Simulation summary

r²SCAN predicts that BaMgAg in Pnma has a worst-axis resistivity scaling figure of merit ρ0 × λ of 34.1 ×10⁻¹⁶ Ω m². r²SCAN gives Ca2Cu3GaAl4 in P-4m2 a worst-axis resistivity scaling figure of merit ρ0 × λ of 17.9 ×10⁻¹⁶ Ω m². r²SCAN gives VIrSi in Pnma a worst-axis resistivity scaling figure of merit ρ0 × λ of 356 ×10⁻¹⁶ Ω m². r²SCAN predicts that Pd2Ge3 in Pnma has a worst-axis resistivity scaling figure of merit ρ0 × λ of 108 ×10⁻¹⁶ Ω m². r²SCAN gives Sr2Ru2Ga3 in C2/m a worst-axis resistivity scaling figure of merit ρ0 × λ of 41.3 ×10⁻¹⁶ Ω m². r²SCAN predicts that SrZn4Si2 in Cmmm has a worst-axis resistivity scaling figure of merit ρ0 × λ of 19.3 ×10⁻¹⁶ Ω m². r²SCAN gives Hf2ZrGa4 in I4/mmm a worst-axis resistivity scaling figure of merit ρ0 × λ of 17.6 ×10⁻¹⁶ Ω m². r²SCAN gives Y2Au3Zn in Fmmm a worst-axis resistivity scaling figure of merit ρ0 × λ of 16.1 ×10⁻¹⁶ Ω m². r²SCAN gives HfTi6Sn in Amm2 a worst-axis resistivity scaling figure of merit ρ0 × λ of 32.4 ×10⁻¹⁶ Ω m² and a spin polarisation of the current of 31 %. r²SCAN gives Sc4HfZr in C2/c a worst-axis resistivity scaling figure of merit ρ0 × λ of 34.6 ×10⁻¹⁶ Ω m² and a spin polarisation of the current of -3 %. r²SCAN predicts that Y2FeRu5B2 in P4/mbm has a worst-axis resistivity scaling figure of merit ρ0 × λ of 29.6 ×10⁻¹⁶ Ω m². r²SCAN gives YAgIn2 in P4/mmm a worst-axis resistivity scaling figure of merit ρ0 × λ of 13.8 ×10⁻¹⁶ Ω m². r²SCAN gives La6Co2Sb in Immm a worst-axis resistivity scaling figure of merit ρ0 × λ of 36.3 ×10⁻¹⁶ Ω m². r²SCAN gives Sc4SnC2Bi in P-6m2 a worst-axis resistivity scaling figure of merit ρ0 × λ of 120 ×10⁻¹⁶ Ω m². r²SCAN predicts that Sr4PtN in C2/c has a worst-axis resistivity scaling figure of merit ρ0 × λ of 85.4 ×10⁻¹⁶ Ω m². r²SCAN gives Ba6PtAu2S in R3 a worst-axis resistivity scaling figure of merit ρ0 × λ of 92.3 ×10⁻¹⁶ Ω m². r²SCAN predicts that Zr2RhAl3 in P6_3/mmc has a worst-axis resistivity scaling figure of merit ρ0 × λ of 24.9 ×10⁻¹⁶ Ω m² and a spin polarisation of the current of 9 %. r²SCAN predicts that Ba3Ag2Au in Cmmm has a worst-axis resistivity scaling figure of merit ρ0 × λ of 14.4 ×10⁻¹⁶ Ω m². r²SCAN gives ZrMnGa2 in P4/mmm a worst-axis resistivity scaling figure of merit ρ0 × λ of 24.2 ×10⁻¹⁶ Ω m². r²SCAN gives Zr3Ru3SiP2 in P-62m a worst-axis resistivity scaling figure of merit ρ0 × λ of 28.8 ×10⁻¹⁶ Ω m². r²SCAN predicts that La3Ni2Ir7 in R-3m has a worst-axis resistivity scaling figure of merit ρ0 × λ of 17.9 ×10⁻¹⁶ Ω m². r²SCAN gives Ba2Zn3Ga4Ge in P-4m2 a worst-axis resistivity scaling figure of merit ρ0 × λ of 53.3 ×10⁻¹⁶ Ω m². r²SCAN predicts that Sc3Ni7Zn2 in R-3m has a worst-axis resistivity scaling figure of merit ρ0 × λ of 23.1 ×10⁻¹⁶ Ω m². r²SCAN predicts that La6Rh2Sn in C2/m has a worst-axis resistivity scaling figure of merit ρ0 × λ of 24.8 ×10⁻¹⁶ Ω m². r²SCAN gives YZr3Ru4 in R-3m a worst-axis resistivity scaling figure of merit ρ0 × λ of 16.5 ×10⁻¹⁶ Ω m². r²SCAN gives Cu4TeSe5 in Pmmn a worst-axis resistivity scaling figure of merit ρ0 × λ of 20.7 ×10⁻¹⁶ Ω m². r²SCAN gives MgCuSn in P6_3mc a worst-axis resistivity scaling figure of merit ρ0 × λ of 10.9 ×10⁻¹⁶ Ω m². r²SCAN predicts that La4Co4Ga in C2/m has a worst-axis resistivity scaling figure of merit ρ0 × λ of 45.5 ×10⁻¹⁶ Ω m². r²SCAN gives NbNi5Cu2 in I4/mmm a worst-axis resistivity scaling figure of merit ρ0 × λ of 21.5 ×10⁻¹⁶ Ω m². r²SCAN predicts that Pd2Pt6In in P4_2/mnm has a worst-axis resistivity scaling figure of merit ρ0 × λ of 10.8 ×10⁻¹⁶ Ω m². r²SCAN predicts that Sr2RhAu3Ga4 in P-4m2 has a worst-axis resistivity scaling figure of merit ρ0 × λ of 45.8 ×10⁻¹⁶ Ω m². r²SCAN gives La2Mg6In3 in P-62m a worst-axis resistivity scaling figure of merit ρ0 × λ of 29.5 ×10⁻¹⁶ Ω m².